Ba2ZnIn3 [No. 8]
functional: r²SCAN
(1/ρ)(dρ/dT) at 300 K: 0.34 % per K
ρ(77 K): 13 micro-ohm cm
resistivity of a 8 nm nanowire along the most favorable of the three axes at 300 K: 73 micro-ohm cm
current-weighted carrier mean free path ℓ (300 K): 5.5 nm
τ_Drude (300 K): 9.2 fs
electron thermal conductivity k_e at 300 K (WF law): 12 W/m-K

B2 TiOs [No. 221]
functional: PBEsol + spin-orbit coupling
(1/ρ)(dρ/dT) at 300 K: 0.40 % per K
ρ(77 K): 0.43 micro-ohm cm
resistivity of a 8 nm nanowire along the most favorable of the three axes at 300 K: 31 micro-ohm cm
current-weighted carrier mean free path ℓ (300 K): 50 nm
τ_Drude (300 K): 56 fs
electron thermal conductivity k_e at 300 K (WF law): 160 W/m-K